B3PW91 run on SnSi5 (P3m1), +3% biaxial strain in the (0001) plane finished: calculated E_gap = 1.19 eV
HSE06+D3(BJ) run on C2F6O3 (P-1), at 1.5 GPa (remark: without LO-TO splitting) finished: highest-frequency Γ mode without LO–TO splitting = 1332 cm⁻¹
WC run on LaSrMg4 (F-43m) finished: D(E) averaged from about 0.2 eV below to about 0.2 eV above EF = 0.769 states/eV per atom
r2SCAN run on Cd3ZnSTe3 (R3m), -3% biaxial strain in the (11-20) plane finished: E_strained − E_unstrained = 13.51 meV/atom, average in-plane normal stress (+ tensile, − compressive) = -2.322 GPa
TM run on Mg3Nb2 (R-3m) finished: D(E) averaged from about 0.2 eV below to about 0.2 eV above EF = 0.775 states/eV per atom
HSE06 run on Ta2CrIr (P4/mmm) finished: D(E) averaged from about 0.2 eV below to about 0.2 eV above EF = 0.547 states/eV per atom, Fermi velocity averaged over the Fermi surface = 4.255 10⁵ m/s
PET-OMAD-S (machine-learned potential) run on MgB2C2 (Pnnm) finished: volume per atom = 9.2 Å³ per atom
PBEsol run on HgCu (P-6m2) (remark: doubtful) finished: Fermi velocity averaged over the Fermi surface = 11.98 10⁵ m/s